Simulation summary

HSE06 on r²SCAN+rVV10 geometries predicts that wurtzite Al0.67Sc0.33N with Si on 8.33% of the cation sites and C on 8.33% of the anion sites (stress-free, one quasi-random Al28Sc16Si4C4N44 cell, lowest unconstrained path found for polarization reversal in 48 formula units) (remark: not checked against measurements) has a polarization reversal barrier of 62.3 meV per formula unit.

r²SCAN+rVV10 gives the reaction O-GaMe2* + OH → O-GaMe(CH2)* + H2O (hydrogen abstraction by a radical; following O-H* + GaMe3 → O-GaMe2* + CH4; the grafted Ga is bonded to one O and one OH of the surface) on (101)-oriented alpha-cristobalite SiO2 with a silanol number of 4.9 OH/nm2 (all single silanols) (lateral cell size 1.63 nm²) a highest occupied level of the slab relative to the vacuum level before the reaction of -6.75 eV, a lowest unoccupied orbital energy of the unreacted slab on the vacuum scale of -1.49 eV, a post-reaction HOMO level of the slab relative to E_vac (any gaseous by-product removed) of -5.97 eV and a post-reaction slab LUMO (vs. vacuum, any volatile product removed) of -2.86 eV.

RPBE on r²SCAN geometries predicts that Ir impurity in cubic Mo3 Si1 (Pm-3n, cubic) (chemical potentials bounded by the elemental phases or spontaneous vacancy formation, competing compounds not considered) (remark: the same calculation in r2SCAN missed its lab check; this route is in doubt) has an equilibrium Ea for Mo-vacancy-assisted diffusion from the ground-state site, Mo-rich of 5.02 eV and an activation energy for Mo-vacancy-mediated diffusion at equilibrium under Si-rich conditions, referenced to the most stable site of 3.57 eV.

GGA-PBEsol predicts that the band of the symmetric Si-Cl stretch of Cl bonded to Si (mixed with the Si-Si stretch of Si bonded to three Cl and Si; the highest in wavenumber of 3 such; one mode per cell) at the reacting site before the step O-H* + O-Si(SiCl3)Cl2* → (O)2Si(SiCl3)Cl* + HCl (earlier: Si2Cl6 binds at O-H and loses Cl as HCl; SiCl3 = trichlorosilyl) on amorphous InGaZnO4 with 6.9 OH per nm² (1.2 nm² cell) (remark: not checked against measurements; one small patch, and a learned potential made the glass; rough, from few k-points) has an infrared intensity per cell, sum of the two in-plane polarizations of 66 km/mol.

HSE06 ΔSCF on r²SCAN geometries gives an O atom (neighbours Zn at 1.96 Å (which has 4 O), Zn at 2.00 Å (4 O), In at 2.13 Å (5 O), In at 2.19 Å (5 O)) in amorphous In-Ga-Zn oxide (In:Ga:Zn = 1:1:4) (defect-free, quenched sample 5) (remark: not checked against measurements; a learned potential made the glass) an O 1s chemical shift in binding energy, referenced to the average of all O sites in the defect-free film of -0.27 eV.

r2SCAN meta-GGA gives GaSb (F-43m) with a substitutional carbon concentration of 1.1×10²¹ cm⁻³ (6.25% of the gallium sublattice) (neutral dopants in a periodic supercell, lattice constants fixed at the undoped r2SCAN+rVV10 values, without SOC) (remark: not checked against measurements; its carriers are neither clearly free nor bound) an energy of the L valley above the CBM (undoped) of 0.195 eV and an Ec(0.81 ΓX) − E_CBM in the undoped host of 0.559 eV.

rev-vdW-DF2 gives *CH2CHCCCHCHC + *O → *CHCHCCCHCHC + *OH on Ir(100) a r(C···H) of the scissile bond in the transition structure of 1.38 Å, a H-O bond length in the transition state (forming bond) of 1.27 Å, a ν_imag of the transition state (magnitude, slab frozen) of 1560 cm⁻¹, a net charge on the adsorbate at the saddle point (Bader partitioning) of -1.40 e and a ZPE(TS) − ZPE(reactant state) of -0.16 eV.

r2SCAN meta-GGA gives a Ga atom (bonded to 4 O; 3.09 Å from the defect) at an O vacancy (charge +2; the missing O was bonded to 1 Ga and 3 Zn; nearest metals Zn at 2.0 Å, Zn at 2.4 Å, Zn at 2.6 Å, Ga at 2.6 Å and Zn at 3.0 Å) in a-Ga-Zn-O (cation ratio Ga:Zn = 1:5) (remark: such values missed their lab check; a learned potential made the glass) a ⁷¹Ga quadrupole coupling constant (C_Q) of -8.6 MHz and an asymmetry parameter η of the electric field gradient tensor of 0.72.

PBE0-D3(BJ)//ωB97X-D3(BJ) gives the gas-phase dissociation MnCp(CO)(NH3) → MnCp(CO) + NH3 (remark: not checked against measurements; a ground state's spin is unsure) a bond dissociation energy at 0 K of 0.44 eV.

r2SCAN meta-GGA predicts that an O atom (bonded to 2 In and 1 Ga; 2.45 Å from the defect) at an O vacancy holding one H (charge +1; as H on metal; the missing O was bonded to 2 In and 2 Ga; nearest metals Ga at 2.0 Å, In at 2.0 Å, In at 2.2 Å, Ga at 2.5 Å and Ga at 3.7 Å) in amorphous In-Ga oxide (In:Ga = 2:1) (remark: not checked against measurements; a learned potential made the glass; without the cell's charged background, about 0.2 eV higher per unit of positive charge; with the core hole its sign may differ) has an initial-state ΔBE(O 1s) vs. the O mean in the defect-free film of -0.22 eV and an O 1s BE shift (initial state only, same atom, defective minus pristine) of 0.26 eV.

r2SCAN meta-GGA predicts that substitutional Gd on the Al site (Gd_{Al}) in monoclinic Al3 N4 Y1 (Cm, monoclinic) (ordered alloy, Wyckoff position 2a, coordinated by 4 N at an average distance of 1.96 Å) has a nearest-neighbour distance dNN of Gd (neighbour: N), charge 0 of 2.24 Å and a magnitude of the Gd displacement from its lattice site for defect charge 0 of 0.08 Å.

HSE06 hybrid DFT predicts that Al on La's site next to Zr on La's site in hexagonal La2O3 (P-3m1) (charge 0, spin 1/2, about Cs symmetry, nucleus: La with 7 O at 2.39 to 2.74 Å, 3.54 Å from the atom with the most spin, mean of 2 alike) (remark: hardly checked against measurements for such a metal; this charge is never the stable one; the isotropic part lacks core polarization) has a ¹³⁹La A-tensor principal component (smallest in magnitude) of -3.38 MHz, an intermediate-magnitude principal value of the ¹³⁹La hyperfine tensor of -4.19 MHz and a ¹³⁹La A-tensor principal component (largest in magnitude) of 7.21 MHz.

LAK on r²SCAN geometries gives an O atom (bonded to 2 In and 1 Zn; 3.50 Å from the defect) at interstitial H (charge -1; as a hydroxyl; nearest metals Zn at 2.5 Å, Ga at 2.7 Å, Zn at 2.7 Å, In at 2.9 Å and In at 2.9 Å) in a-In–Ga–Zn–O with cation ratio In:Ga:Zn = 2:1:3 (remark: such values missed their lab check; a learned potential made the glass; it may ionize in a larger cell; metals trap two of the electrons, and in HSE06 such forms are almost never as stable as charge +1; includes a lasting rearrangement of the glass) a ¹⁷O quadrupolar coupling constant C_Q of 4.22 MHz.

PBEsol ΔSCF on r²SCAN+rVV10 geometries predicts that a surface O atom (bonded to H and Ti, and to Ga of the adsorbate; donating an H bond to O; 0.1 Å below the adsorbate-free surface's top heavy atom) beside intact adsorbed GaMe3 on hydroxylated anatase TiO2(001), with 4.7 terminal OH per nm² (coverage 0.78 per nm²) (remark: its lab check passed, but had no case like this; the real surface's full reconstruction is left out) has a BE(O 1s) relative to E_vac of the surface prior to adsorption (single-line experimental calibration) of 536.52 eV and an O 1s BE shift from the substrate signal of 0.83 eV.

RPBE//r²SCAN+rVV10 predicts that HCl-dosed-and-adsorbed Ge(100)(2×1)-H (one H atop each dimer atom, 1.6 HCl taken up per nm²) (A = 1.28 nm² per surface cell) (remark: a rebuilt layer, which a real surface needn't reach; r2SCAN+rVV10 missed its lab check on level shifts) has an E_vac(modified) − E_vac(unmodified), each relative to the potential deep in the slab of 0.54 eV.

HSE06 hybrid DFT predicts that Re on Zn's site in wurtzite ZnO (P63mc) (charge +3, spin 1, about C3v symmetry, nucleus: Zn with 4 O at 1.90 to 2.23 Å, 3.11 Å from the atom with the most spin, mean of 3 alike) (remark: the isotropic part lacks core polarization) has a ⁶⁷Zn principal hyperfine coupling constant (smallest in magnitude) of 9.60 MHz, a principal component of A(⁶⁷Zn) with the second-largest absolute value of 9.65 MHz and a zinc-67 hyperfine interaction along the principal axis of strongest coupling of 10.7 MHz.